[GGA-PBE] SnGeRhVSe₆, freestanding sheet (remark: doubtful): ionization energy = 4.41 eV